Computed values

the reaction Mo(PhEt)2* → Mo(PhEt)* + PhEt* on Mo(111), PhEt: ethylbenzene; rev-vdW-DF2 (remark: this method puts whole depositions too far uphill; an adsorbate's ring lies on the surface, and has nearly left its metal); reaction energy (each species adsorbed separately): -3.13 eV
GaN (gallium nitride), nearest-neighbor F_N–Zn_Ga pair, charge 0, spin 1/2, about C1 symmetry, nucleus: Ga with 4 N at 1.94 to 1.95 Å, 3.15 Å from the atom with the most spin; HSE (remark: this charge is never the stable one; the isotropic part lacks core polarization); isotropic ⁶⁹Ga hyperfine coupling a: 70.5 MHz; axial ⁶⁹Ga hyperfine coupling b (A∥ = a + 2b): 3.05 MHz
monoclinic ZrO2 (P21/c), N on O's site next to N on O's site, charge +2, spin 1, on the O site with 3 Zr at a mean 2.09 Å and the O site with 3 Zr at a mean 2.09 Å, about C1 symmetry, nucleus: Zr with 6 O at 2.08 to 2.26 Å and 1 N at 2.29 Å, 3.04 Å from the atom with the most spin; PBEsol on HSE06 geometries (remark: the ground state is unsure; the isotropic part is numerically unsure by about 3 MHz; the isotropic part lacks core polarization); isotropic ⁹¹Zr hyperfine coupling a: -22.6 MHz
NbOI2-type ZrOI2 monolayer, polar initial guess, then relaxed; GGA-PBEsol (remark: not checked against measurements; it has no polar well); lattice constant along the metal-oxygen chain axis: 3.973 Å; lattice constant along the halogen-bridged axis: 8.175 Å; thickness between its outer atomic planes: 4.17 Å; metal dimerization (long minus short metal-metal distance across the halogen bridges): 0.000 Å
Ir(CH2CHCH2)(CO)3(a) → Ir(CH2CHCH2)(CO)2(a) + CO(a) on Ir(211) precovered with 2.2 × 10¹⁴ CH2CHCH2/cm², simulation cell of 1.82 nm² in the surface plane; harmonic transition-state theory on rev-vdW-DF2 (remark: this method missed its lab check on clean surfaces' barriers; it may split as it lands; may be too fast, as any rise to the separated fragments isn't counted); log10 of the forward rate constant in s⁻¹ (200 °C): 9.4; log10 of the forward rate constant in s⁻¹ (300 °C): 9.7; log10 of the forward rate constant in s⁻¹ (400 °C): 10.0
[TeO(C2HO4)2(OH)3]⁻(aq), octahedral, singlet, ligand bound by 2 carboxyl O, protonated at carboxyl O ×2; ligand, in any protonation state: oxalate; B3LYP-D4/C-PCM with 12 explicit outer waters; mean bond length from Te to the ligand's carboxyl O: 2.141 Å; mean bond length from Te to oxo: 1.861 Å; mean bond length from Te to hydroxide: 1.948 Å; number of hydrogen bonds donated to the outer waters: 2; number of hydrogen bonds accepted from the outer waters: 7
clean Si(001)-2×1, reaction SiH3Cl(g) → SiH2Cl* + H* (dissociative adsorption) at facing atoms of two dimer rows (bare Si and bare Si), 2.36 nm² cell; transition-state theory on HSE06-D3(BJ)//r2SCAN+rVV10 (remark: r2SCAN+rVV10 missed its lab check on barriers); log10 of the rate constant of crossing the barrier in s⁻¹ (from the adsorbed state, 1000 °C): 11.0
P atom dissolved interstitially in amorphous Hf41Si11N48, inserted into the largest voids, then relaxed, average over sites; PBEsol on r2SCAN geometries (remark: not checked against measurements; a learned potential made the glass); solution energy (against bulk P): -0.78 eV
ZnSe (zinc selenide), Se_Zn center, spin state with total moment 1 μB for defect charge +1 and 0 μB for defect charge 0; HISS + one-dimensional multiphonon theory with HSE06 coupling (remark: from an extrapolated curve; such values missed their lab check badly, and real capture can be far faster); direct multiphonon capture cross-section at 300 K (hole capture at charge 0): 6.8e-16 cm²
GaN (10-10) (clean, 1 Si in nearest like top-layer site not bonded to reaction site), reaction NH3(g) → NH2* + H* (dissociative adsorption; NH2 goes to the Ga atom and H to the N atom) at two bonded surface atoms (bare Ga and bare N), 1.32 nm² slab cell; RPBE//r2SCAN+rVV10 (remark: not checked against measurements); reaction energy (from the separated reactants to the product): -1.50 eV
CH2CHCH2* → CH2CCH2* + H* on δ-Ni2Si(100) (b < a < c), Ni-terminated, 1.9 Cl nm⁻² precoverage, simulation cell of 1.05 nm² in the surface plane; rev-vdW-DF2 (remark: this method missed its lab check on clean surfaces' barriers); activation barrier from the adsorbed reactant: 1.25 eV; energy of the transition state less that on the clean surface, both relative to the gas: 0.13 eV
Li-P co-doped wurtzite AlN with 16.7% Li and 16.7% P on the cation sites, cell relaxed to zero stress, single Al32Li8P8N48 SQS, all units switched together via the layered hexagonal phase; r²SCAN (remark: not checked against measurements); switching barrier: 223.3 meV per formula unit; energy of the reversed state relative to the start, with the dopants left in place: 3.7 meV per formula unit; spontaneous polarization (half the charge switched along c): 137.4 μC/cm²
otherwise clean InAs(001)-β2(2×4), reaction C2H5* → C2H5(g) (desorption of a radical) at a surface In atom at the trench's edge, a neighbouring As bears nothing, 2.96 nm² cell; rev-vdW-DF2//r2SCAN+rVV10 (remark: not checked against measurements); desorption energy: 1.12 eV
amorphous indium gallium zinc oxide with an atomic ratio of In:Ga:Zn = 10:1:1, H atom (neighbours Zn at 1.85 Å (which has 5 O), Ga at 1.97 Å (4 O), In at 2.08 Å (5 O); nearest O at 2.44 and 2.48 Å) at interstitial H (charge -1; as H on metal; nearest metals Zn at 1.9 Å, Ga at 2.0 Å, In at 2.1 Å, In at 3.1 Å and In at 3.1 Å); r²SCAN (remark: such values missed their lab check, which had only other elements; a learned potential made the glass; usually not the lowest form at this charge; the sign means little, as η is near 1); quadrupole coupling C_Q of ²H: -0.020 MHz; field-gradient asymmetry η: 0.92
AlN (aluminum nitride), nearest-neighbor Si_Al–Zn_Al pair, lowest-energy configuration for each charge state; HSE (remark: not checked against measurements); transition level above the valence band top at a hydrostatic volume change of -1.5% (+1/0): 0.433 eV; transition level above the valence band top at a hydrostatic volume change of +1.5% (+1/0): 0.446 eV; transition level above the valence band top at -2% biaxial strain in the (001) plane (+1/0): 0.480 eV; transition level above the valence band top at +2% biaxial strain in the (001) plane (+1/0): 0.368 eV; transition level above the valence band top at -1% strain under uniaxial stress along [100] in the most favourable orientation (+1/0): 0.452 eV; transition level above the valence band top at +1% strain under uniaxial stress along [100] in the most favourable orientation (+1/0): 0.423 eV
bare (100) face of TiN, N atom (in C2H6N; bonded to 2 C, and to Ti of the surface) of the adsorbed product of the step SiH(NMe2)3 → SiH(NMe2)2* + NMe2*, at a coverage of 0.86/nm²; r2SCAN ΔSCF on r2SCAN+rVV10 geometries (remark: not checked against measurements; the program warned about the relaxation's electronic state; the product may have lower forms); core-level N 1s binding-energy shift (relative to N bonded to 2 C and Si in gaseous SiH(NMe2)3, after adding the adsorbate-free surface's work function): -3.23 eV; initial-state part of the N 1s shift (relative to N bonded to 2 C and Si in gaseous SiH(NMe2)3, after adding the adsorbate-free surface's work function): -0.57 eV; final-state (screening) part of the N 1s shift (relative to N bonded to 2 C and Si in gaseous SiH(NMe2)3, after adding the adsorbate-free surface's work function): -2.66 eV
OH-terminated amorphous InGaZnO4 (6.9 OH nm⁻²), reaction O-H* + GaMe3 → O-GaMe2* + CH4 (first ligand exchange), periodic cell with a 1.16 nm² cross section; r2SCAN+rVV10 (remark: this method missed its lab check on barriers; one patch of a glass that a learned potential made); activation barrier (from the adsorbed state): 0.65 eV; transition-state energy (relative to the separated reactants): -0.68 eV; reverse barrier (from the adsorbed products): 1.68 eV
initially bare amorphous Al2O3 surface after substitution of 2 Br for each of 5.4 O atoms per nm², lateral cell area of 1.11 nm²; HSE06//r2SCAN+rVV10 (remark: a rebuilt layer, which a real surface needn't reach; one patch of a glass that a learned potential made; the slab may be too thin); shift of the vacuum level from the unmodified surface (against the potential deep in the slab): 1.41 eV
beta-Ga2O3(010) bearing 2.9 terminal F/nm² and 8.7 bridging F/nm² after fluorination, etch step *GaF3 + HCl(g) → *GaF3-Cl + H (on 1 O), where Cl is shared with Ga (HCl splitting its H-Cl bond), periodic slab with a lateral area of 1.37 nm²; rev-vdW-DF2//r2SCAN+rVV10 (remark: not checked against measurements; other bonds change too; the product isn't quite the equation's; the surface is metastable, as it has a lower form); reverse barrier: 1.59 eV
the reaction CH3F* → CH3* + F* on Co(0001); r2SCAN+rVV10//rev-vdW-DF2 (remark: the same calculation in rev-vdW-DF2 missed its lab check; the barrier may be too low, as DFT didn't follow the whole path); activation barrier from the adsorbed reactant: 0.89 eV; energy of the transition state relative to the gas-phase reactant: 0.57 eV
transition state of the gas-phase insertion Pt(MeCp)(CH3)3 + GeH2 → Pt(GeH2CH3)(MeCp)(CH3)2, on the singlet potential energy surface; ωB97X-D3(BJ); magnitude of the imaginary frequency: 196 cm-1; C-Ge distance (additional bond between the two reactants): 4.32 Å; C-Ge Mayer bond order (additional bond between the two reactants): 0.17; total Hirshfeld charge on the first reactant's atoms: 0.05 e
gaseous WCl5(NMe3), name: pentachloro(trimethylamine)tungsten; binary-encounter-Bethe (BEB) theory on G0W0 levels//ωB97X-D3(BJ) (remark: not checked against measurements); peak total electron-impact ionization cross section: 34.2 Å²; electron energy at the peak of the ionization cross section: 70 eV
P incorporated on an interfacial Al lattice site in a commensurate RuAl(110)/Ti(0001) heterostructure, 1.26 nm² of interface per solute atom, supercell with 10:18 surface cells, rotation angle 5.3°, in-plane strains in Ti of -2.2% and -4.2%; r²SCAN (remark: not checked against measurements; an idealized interface, with no sites tried inside the Ti; the conductor would break within itself first); free-surface segregation energy from a substitutional site in bulk RuAl (negative if bound) (solute on the Ti fracture surface): 1.10 eV
RuO2 (ruthenium oxide) (P4_2/mnm, #136), Ar_i diffusion, at the highest-energy transition state for diffusion along [001], Ar coordinated by 6 O and 6 Ru; r²SCAN (remark: run without spin, though r2SCAN would give the crystal moments); Bader charge of Ar: 0.02 e; Bader volume of Ar: 12.6 Å³
antiferrodistortive SrTiO3, Mn_Ti center, spin state with total moment 3 μB for defect charge 0 and 4 μB for defect charge -1; HISS (remark: depends on the cell's size; may include a distortion of the host itself; such values missed their lab check); vertical emission energy if radiative (electron capture at charge 0): 0.27 eV; vertical photoionization energy (electron release from charge -1): 3.25 eV; vertical emission energy if radiative (hole capture at charge -1): 0.81 eV; vertical photoionization energy (hole release from charge 0): 3.79 eV
aqueous cleavage of the Si-H bond of SiH(NH2)2-H (a cluster model of hydrogen-rich nitride or polysilazane) by F⁻, associative attack at 1 molar etchant, with 3 more water molecules included explicitly; LC-ωPBE-D3(BJ)/SMD//B3LYP-D4 (remark: this method missed its lab check); Gibbs energy of the reactant complex relative to the separated reactants (25 °C): 33.9 kJ/mol; Gibbs energy of the first transition state relative to the separated reactants (Si-O forms and 2 H transfers, 25 °C): 84.6 kJ/mol; Gibbs energy of the first intermediate relative to the separated reactants (adduct, 25 °C): 10.9 kJ/mol; Gibbs energy of the second transition state relative to the separated reactants (Si-F forms, 25 °C): 66.1 kJ/mol; Gibbs energy of the second intermediate relative to the separated reactants (adduct, 25 °C): 40.3 kJ/mol; Gibbs energy of the third transition state relative to the separated reactants (Si-H breaks, 25 °C): 87.2 kJ/mol
α-AlF3(01-12) at its fivefold-coordinated site, ligand transfer F* + HI → I* + HF, which hands I to a top Al atom (originally bonded to 5 F), lateral cell area of 1.92 nm²; r2SCAN+rVV10 (remark: not checked against measurements); adsorption energy before reaction (negative if bound): -0.84 eV; reaction energy (from the separated reactants to the separated products): 0.54 eV
4H-SiC (P6_3mc, #186), nearest-neighbor C_Si–Si_C pair, 4H polytype, charge +1, spin 1/2, on the hexagonal site of C and the quasi-cubic site of Si, about Cs symmetry, nucleus: Si with 4 C at 1.88 to 1.90 Å, 4.84 Å from the atom with the most spin, mean of 2 alike; PBEsol on HSE06 geometries; net spin on the atom (in its Voronoi cell): 0.017 electrons
one additional Ar atom incorporated in an amorphous Ru50Ta50 matrix, in one cell, at the highest saddle of the easiest endless path, with nearby atoms Ru 2.33, Ru 2.45, Ta 2.45, Ta 2.54, Ta 2.71, Ta 3.03 Å away; r²SCAN (remark: a learned potential made the glass); Bader charge of Ar: -0.33 e; rough partial volume of Ar: 24.6 Å³; largest displacement of a host atom (one of Ru): 0.98 Å
aqueous oxidation of the Ge-Si bond of Ge(OH)2-Si on an edge of a ten-atom cage cut from silicon and capped with H, as on a (100) face, with Si elsewhere (a cluster model of SiGe) by H2O2, extra explicit H2O: 3, etchant: 1 mol/L, reaction type: multistep oxidation; LC-ωPBE-D3(BJ)/SMD//B3LYP-D4 (remark: this method missed its lab check; the change with temperature is unreliable; ωB97M-V's barriers for Ge and SiGe are far above those from measured etch rates); log10 of the Eyring rate per bond in s⁻¹ (80 °C, 1 mol/L of etchant): -6.3
amorphous ternary oxide containing gallium and zinc in a mole ratio of 5 to 1, Ga atom (bonded to 4 O; 3.03 Å from the defect) at interstitial H (charge +1; as a hydroxyl; nearest metals Ga at 2.4 Å, Ga at 2.5 Å, Ga at 2.9 Å, Ga at 3.0 Å and Ga at 3.0 Å); r²SCAN (remark: not checked against measurements; a learned potential made the glass; without the cell's charged background, about 0.2 eV higher per unit of positive charge; with the core hole its sign may differ); initial-state Ga 1s binding-energy shift (relative to its element's mean in the defect-free film): 0.41 eV; initial-state Ga 1s binding-energy shift (relative to the same atom without the defect): 0.27 eV
NbSi2 (niobium silicide) (P6_222, #180), ruthenium impurity atoms dissolved, rich limits from the elemental reference phases or the onset of spontaneous vacancy formation, neglecting secondary compound phases; r²SCAN (remark: this method missed its lab check; this route is in doubt); equilibrium activation energy of diffusion by Nb vacancies, from its most stable site (Nb-rich): 8.76 eV; equilibrium activation energy of diffusion by Nb vacancies, from its most stable site (Si-rich): 7.15 eV